In2ScAlO6 [P-6m2] | DFT (PBEsol) | elastic tensor component C33 280.2 GPa | elastic tensor component C44 80.87 GPa | Hill-averaged Poisson ratio 0.323 | longitudinal sound velocity v_l (polycrystalline) 7.013 km/s | polycrystalline shear wave velocity 3.583 km/s | elastic-constant Debye temperature T_D 524.3 K